According to PET-OMat-S (machine-learned potential), V2MnIr2Ru [No. 107] has an E_form of -0.25 eV per atom.